Simulation summary

sodium copper palladium fluoride Na4CuPdF8 (P-1), +0.8% (100) biaxial strain
functional: MACE-MPA-0 (machine-learned potential)
energy relative to the unstrained cell: 0.287 meV/atom
mean in-plane stress, positive in tension: 0.413 GPa

WCr2Si6 (C222), +1% biaxial strain in the (001) plane
functional: MACE-MPA-0+D3(BJ) (machine-learned potential)
energy relative to the unstrained cell: 3.493 meV/atom
mean in-plane stress, positive in tension: 4.499 GPa

alpha-GeTe (R3m), -1.6% (11-20) biaxial strain
functional: GGA-PBEsol
energy relative to the unstrained cell: 4.646 meV/atom
mean in-plane stress, positive in tension: -1.774 GPa

gallium phosphide GaP, shear strain of +3% between the [110] and [001] directions
functional: PET-MAD-S 1.6 (machine-learned potential)
energy relative to the unstrained cell: 3.613 meV/atom
shear stress: 1.919 GPa

intermetallic RuNiAl2 (P4/mmm), ε_[001] = +1.6%, uniaxial
functional: PET-OMat-S (machine-learned potential)
energy relative to the unstrained cell: 2.280 meV/atom
uniaxial stress, positive in tension: 3.405 GPa

gallium aluminum nitride Ga5AlN6 (P31m), +4.5% (0001) biaxial strain
functional: LDA
energy relative to the unstrained cell: 58.67 meV/atom
mean in-plane stress, positive in tension: 17.35 GPa

rutile TiO2, ε_[001] = +3%, uniaxial
functional: GGA-PBEsol
energy relative to the unstrained cell: 10.37 meV/atom
uniaxial stress, positive in tension: 10.56 GPa

calcium manganese oxide Ca3Mn2O7 (Cmcm), ε_[001] = -3.6%, uniaxial
functional: MACE-MPA-0+D3(BJ) (machine-learned potential)
energy relative to the unstrained cell: 9.820 meV/atom
uniaxial stress, positive in tension: -7.863 GPa